First-principles data

RPBE run on titanium(III) nitride (TiN) [Fm-3m], periodically ordered alloy containing 1 B_N per 8 N lattice sites, neutral Ti8N7B cell of symmetry Fm-3m, in tension along [100], other stresses relaxed (remark: not checked against measurements; earlier instabilities weren't tested; the pure host has one before its peak) finished: ideal tensile strength σ_ideal at the first Cauchy stress maximum = 25.8 GPa, engineering tensile strain at peak stress = 15 %, change in ideal tensile strength relative to the pure host = -2.3 %
r²SCAN run on molybdenum (Mo) [Im-3m], periodically ordered alloy containing 1 Mn_Mo per 16 Mo lattice sites, charge-neutral Mo15Mn cell with Pm-3m symmetry, uniaxial tensile loading along [100], all other stress components relaxed to zero (remark: not checked against measurements; earlier instabilities weren't tested) finished: ideal tensile strength σ_ideal at the first Cauchy stress maximum = 27.7 GPa, engineering tensile strain at peak stress = 12.5 %, change in ideal tensile strength relative to the pure host = -12.2 %